According to transition-state theory on optB88-vdW//r²SCAN+rVV10 (no better than guessing on published processes), the initial uptake of bis(N,N'-diisopropylacetamidinato)manganese with no inhibitor on clean Cu(111) surface versus an a-SiO₂ surface with 4.1 OH groups per nm² (under 10 Pa of precursor) (remark: r2SCAN+rVV10 missed its lab check on sticking probabilities; first steps on ideal surfaces, not a film's selectivity; one patch of a glass that a learned potential made; the slab has a lower form; this approach missed its lab check on selectivity; uptake on Cu(111) may be too high; uptake on SiO2 may be too high) has a log10[uptake rate on Cu(111) / uptake rate on SiO₂] at 150 °C of 0.0, a log10[uptake rate on Cu(111) / uptake rate on SiO₂] at 250 °C of 0.0 and a log10[uptake rate on Cu(111) / uptake rate on SiO₂] at 350 °C of 0.0.